Simulation summary

crystal; symmetry; system; method; result
Rb4ZnO3; P63/mmc; gap: HSE06, wavelength: 589, thickness: 500; r2SCAN with independent particles and HSE06's gap, where absorption reaches 1 per μm; photon energy at α = 1 × 10⁴ cm⁻¹ 1.73 eV
monoclinic RhCoCu2O4; C2/m; -; GGA-PBEsol; "optical dielectric constant 14.57; lowest optical phonon frequency ω_opt(Γ) 103 cm^-1; frequency of the highest optical mode at the Γ point (LO–TO splitting included) 698 cm^-1; mean polar phonon frequency 573 cm^-1"